With HSE06 hybrid DFT, we obtain for ilmenite cadmium metastannate (#148) a lattice thermal conductivity along the a axis at 300 K from the Boltzmann transport equation with HSE06 of 8.21 W/(m·K), a bb component of the lattice thermal conductivity tensor at 300 K (BTE with HSE06 force constants) of 8.21 W/(m·K), a κ_L along c at 300 K (HSE06, phonon BTE) of 5.64 W/(m·K), a thermal-conductivity-weighted median phonon mean free path at 300 K from HSE06 BTE calculations of 57.1 nm, a Tr(κ_L)/3 of the isotope-pure crystal at 300 K from the phonon Boltzmann equation with HSE06 of 7.45 W/(m·K) and a four-phonon scattering fraction for heat-carrying phonons at 300 K (BTE, HSE06) of 10.7 %.
With HSE06 hybrid DFT, we obtain for monoclinic InGa₂AlO₆ (#15) a lattice thermal conductivity along the a axis at 300 K from the Boltzmann transport equation with HSE06 of 9.84 W/(m·K), a bb component of the lattice thermal conductivity tensor at 300 K (BTE with HSE06 force constants) of 11.41 W/(m·K), a κ_L along c at 300 K (HSE06, phonon BTE) of 15.59 W/(m·K), a thermal-conductivity-weighted median phonon mean free path at 300 K from HSE06 BTE calculations of 109.5 nm, a Tr(κ_L)/3 of the isotope-pure crystal at 300 K from the phonon Boltzmann equation with HSE06 of 12.41 W/(m·K) and a four-phonon scattering fraction for heat-carrying phonons at 300 K (BTE, HSE06) of 3.8 %.
With HSE06 hybrid DFT, we obtain for MgZr(BO3)2 (R-3) a lattice thermal conductivity along the a axis at 300 K from the Boltzmann transport equation with HSE06 of 9.57 W/(m·K), a bb component of the lattice thermal conductivity tensor at 300 K (BTE with HSE06 force constants) of 9.57 W/(m·K), a κ_L along c at 300 K (HSE06, phonon BTE) of 7.02 W/(m·K), a thermal-conductivity-weighted median phonon mean free path at 300 K from HSE06 BTE calculations of 28.8 nm, a Tr(κ_L)/3 of the isotope-pure crystal at 300 K from the phonon Boltzmann equation with HSE06 of 8.99 W/(m·K) and a four-phonon scattering fraction for heat-carrying phonons at 300 K (BTE, HSE06) of 4.6 %.
With HSE06 hybrid DFT, we obtain for tetragonal Ca₂BeSi₂O₇ (#113) a lattice thermal conductivity along the a axis at 300 K from the Boltzmann transport equation with HSE06 of 3.61 W/(m·K), a bb component of the lattice thermal conductivity tensor at 300 K (BTE with HSE06 force constants) of 3.61 W/(m·K), a κ_L along c at 300 K (HSE06, phonon BTE) of 2.80 W/(m·K), a thermal-conductivity-weighted median phonon mean free path at 300 K from HSE06 BTE calculations of 16.6 nm, a Tr(κ_L)/3 of the isotope-pure crystal at 300 K from the phonon Boltzmann equation with HSE06 of 3.37 W/(m·K) and a four-phonon scattering fraction for heat-carrying phonons at 300 K (BTE, HSE06) of 18.8 %.
Calculations on chalcopyrite MgSnAs2 (I-42d) with HSE06 hybrid DFT yield a lattice thermal conductivity along the a axis at 300 K from the Boltzmann transport equation with HSE06 of 13.65 W/(m·K), a bb component of the lattice thermal conductivity tensor at 300 K (BTE with HSE06 force constants) of 13.65 W/(m·K), a κ_L along c at 300 K (HSE06, phonon BTE) of 14.53 W/(m·K), a thermal-conductivity-weighted median phonon mean free path at 300 K from HSE06 BTE calculations of 298.1 nm, a Tr(κ_L)/3 of the isotope-pure crystal at 300 K from the phonon Boltzmann equation with HSE06 of 14.21 W/(m·K) and a four-phonon scattering fraction for heat-carrying phonons at 300 K (BTE, HSE06) of 9.9 %.
Calculations on trigonal Mg₂In₂S₅ (#164) with HSE06+D3 yield a lattice thermal conductivity along the a axis at 300 K from the Boltzmann transport equation with HSE06 of 9.26 W/(m·K), a bb component of the lattice thermal conductivity tensor at 300 K (BTE with HSE06 force constants) of 9.26 W/(m·K), a κ_L along c at 300 K (HSE06, phonon BTE) of 1.85 W/(m·K), a four-phonon scattering fraction for heat-carrying phonons at 300 K (BTE, HSE06) of 13.0 %, a BTE-calculated κ_latt in the direction of easiest heat flow at 300 K (DFT-HSE06) of 9.26 W/(m·K) and a thermal-conductivity-weighted median phonon mean free path at 300 K from HSE06 BTE calculations of 37.9 nm.
With HSE06 hybrid DFT, we obtain for CaGe(BO3)2 (R-3) a lattice thermal conductivity along the a axis at 300 K from the Boltzmann transport equation with HSE06 of 15.04 W/(m·K), a bb component of the lattice thermal conductivity tensor at 300 K (BTE with HSE06 force constants) of 15.04 W/(m·K), a κ_L along c at 300 K (HSE06, phonon BTE) of 8.22 W/(m·K), a thermal-conductivity-weighted median phonon mean free path at 300 K from HSE06 BTE calculations of 47.6 nm, a Tr(κ_L)/3 of the isotope-pure crystal at 300 K from the phonon Boltzmann equation with HSE06 of 13.06 W/(m·K) and a four-phonon scattering fraction for heat-carrying phonons at 300 K (BTE, HSE06) of 3.7 %.
Calculations on Cu2MgSiSe2S2 (C2) with HSE06 hybrid DFT yield a lattice thermal conductivity along the a axis at 300 K from the Boltzmann transport equation with HSE06 of 4.24 W/(m·K), a bb component of the lattice thermal conductivity tensor at 300 K (BTE with HSE06 force constants) of 4.19 W/(m·K), a κ_L along c at 300 K (HSE06, phonon BTE) of 4.41 W/(m·K), a thermal-conductivity-weighted median phonon mean free path at 300 K from HSE06 BTE calculations of 124.4 nm, a Tr(κ_L)/3 of the isotope-pure crystal at 300 K from the phonon Boltzmann equation with HSE06 of 4.24 W/(m·K) and a four-phonon contribution to the total scattering rate of heat-carrying phonons at 300 K (HSE06) of 12.7 %.
Calculations on orthorhombic BaLu₂O₄ (#63) with HSE06 hybrid DFT yield a lattice thermal conductivity along the a axis at 300 K from the Boltzmann transport equation with HSE06 of 9.27 W/(m·K), a bb component of the lattice thermal conductivity tensor at 300 K (BTE with HSE06 force constants) of 5.96 W/(m·K), a κ_L along c at 300 K (HSE06, phonon BTE) of 5.62 W/(m·K), a thermal-conductivity-weighted median phonon mean free path at 300 K from HSE06 BTE calculations of 24.8 nm, a Tr(κ_L)/3 of the isotope-pure crystal at 300 K from the phonon Boltzmann equation with HSE06 of 6.96 W/(m·K) and a four-phonon scattering fraction for heat-carrying phonons at 300 K (BTE, HSE06) of 7.0 %.
With HSE06 hybrid DFT, we obtain for monoclinic Sr₂NdBiO₆ (#14) a lattice thermal conductivity along the a axis at 300 K from the Boltzmann transport equation with HSE06 of 2.32 W/(m·K), a bb component of the lattice thermal conductivity tensor at 300 K (BTE with HSE06 force constants) of 2.30 W/(m·K), a κ_L along c at 300 K (HSE06, phonon BTE) of 2.27 W/(m·K), a thermal-conductivity-weighted median phonon mean free path at 300 K from HSE06 BTE calculations of 24.3 nm, a Tr(κ_L)/3 of the isotope-pure crystal at 300 K from the phonon Boltzmann equation with HSE06 of 2.36 W/(m·K) and a four-phonon scattering fraction for heat-carrying phonons at 300 K (BTE, HSE06) of 16.2 %.
With HSE06 hybrid DFT, we obtain for tetragonal Al₂SiTe (#122) a lattice thermal conductivity along the a axis at 300 K from the Boltzmann transport equation with HSE06 of 16.40 W/(m·K), a bb component of the lattice thermal conductivity tensor at 300 K (BTE with HSE06 force constants) of 16.40 W/(m·K), a κ_L along c at 300 K (HSE06, phonon BTE) of 14.99 W/(m·K), a thermal-conductivity-weighted median phonon mean free path at 300 K from HSE06 BTE calculations of 191.5 nm, a Tr(κ_L)/3 of the isotope-pure crystal at 300 K from the phonon Boltzmann equation with HSE06 of 16.72 W/(m·K) and a four-phonon scattering fraction for heat-carrying phonons at 300 K (BTE, HSE06) of 8.1 %.
With HSE06 hybrid DFT, we obtain for tetragonal Y₂Sc₂Tl₂O (#139) (remark: without scattering by electrons; metallic, and in good metals electrons carry most of the heat; the lattice part leaves out scattering by electrons, so may be too high) a lattice thermal conductivity along the a axis at 300 K from the Boltzmann transport equation with HSE06 of 9.01 W/(m·K), a bb component of the lattice thermal conductivity tensor at 300 K (BTE with HSE06 force constants) of 9.01 W/(m·K), a κ_L along c at 300 K (HSE06, phonon BTE) of 2.56 W/(m·K), a Tr(κ_L)/3 of the isotope-pure crystal at 300 K from the phonon Boltzmann equation with HSE06 of 6.87 W/(m·K) and a BTE-calculated κ_latt in the direction of easiest heat flow at 300 K (DFT-HSE06) of 9.01 W/(m·K).